DFT results

orthorhombic CeGaSb2 (cerium gallium antimonide) (space group C2221, no. 20) by PBE => largest atomic moment 0.72 μB, magnetisation 0.08 T, size of the spin polarisation at Fermi level 87 %, lead of parallel spins over the best other order 0.0 meV per magnetic atom
monoclinic Cs3Co3FeO8 (cesium cobalt iron oxide) (space group P2, no. 3) by r2SCAN+U => largest atomic moment 3.57 μB, magnetisation 0.00 T, lead of parallel spins over the best other order -425.1 meV per magnetic atom
monoclinic LuRuO4 (lutetium ruthenium oxide) (space group C2/c, no. 15) by r2SCAN => largest atomic moment 1.40 μB, magnetisation 0.00 T, lead of parallel spins over the best other order -47 meV per magnetic atom
orthorhombic EuIr4Si2 (europium iridium silicide) (space group Cmmm, no. 65) by r2SCAN => largest atomic moment 6.63 μB, magnetisation 0.69 T, size of the spin polarisation at Fermi level 49 %, lead of parallel spins over the best other order 6 meV per magnetic atom
tetragonal TiFe5Si2 (titanium iron silicide) (space group I41/amd, no. 141) by PBE => largest atomic moment 2.60 μB, magnetisation 0.52 T, size of the spin polarisation at Fermi level 90 %, lead of parallel spins over the best other order 211 meV per magnetic atom
FeBrCl2 (space group Pnnm) by r2SCAN+rVV10 => largest atomic moment 3.85 μB, magnetisation 0.00 T, lead of parallel spins over the best other order -119 meV per magnetic atom
orthorhombic Cs2FeTiO4 (cesium iron titanium oxide) (space group Cmc21, no. 36) by r2SCAN+U => largest atomic moment 3.25 μB, magnetisation 0.00 T, lead of parallel spins over the best other order -1 meV per magnetic atom
orthorhombic YbOsB4 (ytterbium osmium boride) (space group Cmmm, no. 65) by r2SCAN => largest atomic moment 0.27 μB, magnetisation 0.00 T, size of the spin polarisation at Fermi level 0.0 %, lead of parallel spins over the best other order -4 meV per magnetic atom